Calculated properties

Q: What does r²SCAN give for a Ru substitutional on Co (Ru_Co) (site 1 of 3) in Al3NiCo3 in R3m, #160 (8.33% Ru)?
A: The DOS near EF (about ±0.4 eV) is 0.739 states/eV per atom, the spin polarisation in the vicinity of the Fermi level is -52.38 % and the largest single-site spin moment (m_max) is 1.765 μB.

Q: What does HSE06 give for an Al substitutional on Si (Al_Si) (5-fold site) in Rh4TiLa2Si3 in C222, #21 (1 in 9)?
A: The DOS near EF (about ±0.4 eV) is 0.476 states/eV per atom.